We ran transition-state theory on ωB97M-V//r²SCAN+rVV10 on bis(ethylcyclopentadienyl)ruthenium adsorbed on a full inhibitor layer of (dimethylamino)trimethylsilane (bound by SiMe3(NMe2) + H* → SiC3H9* + C2H7N; 2.5 per nm²), less one molecule per cell, on amorphous HfO2 film surface with an areal OH density of 6.7/nm² (surface cell area 1.19 nm², p = 10 Pa) (remark: not checked against measurements; one patch of a glass that a learned potential made; with estimated vibrations) and found that its log10 θeq of the intact molecule at 250 °C, neglecting reactions is -3.4.

When MoF6 adsorbed on SiOCH, modeled as methylated amorphous SiO2 with 2.8 Si-CH3 and 1.4 OH per nm² (surface cell area 1.45 nm², p = 10 Pa) is calculated with transition-state theory on rev-vdW-DF2//r²SCAN+rVV10 (remark: not checked against measurements; one patch of a glass that a learned potential made; the slab may have a lower form), the log10 θeq of the intact molecule at 250 °C, neglecting reactions is -8.6.